{"compound": "low-density a-InGaZnO4 model with ρ = 5.53 g·cm⁻³", "system": "O atom (neighbours Ga at 1.80 Å (which has 3 O), Zn at 2.20 Å (5 O), In at 2.22 Å (5 O), In at 2.40 Å (6 O); 2.51 Å from the defect) at an O vacancy (charge +2; the missing O was bonded to 2 In, 1 Ga and 1 Zn; nearest metals Ga at 2.2 Å, In at 2.3 Å, In at 2.6 Å, Zn at 3.7 Å and Zn at 3.7 Å)", "method": "LAK with a full core hole on r2SCAN geometries", "remark": "such values missed their lab check; a learned potential made the glass; includes a lasting rearrangement of the glass", "O K-edge XAS onset shift vs. the same atom in the defect-free structure [eV]": -1.05, "change in oxygen K-edge X-ray absorption centroid energy from that of the same atom without the defect [eV]": -0.20}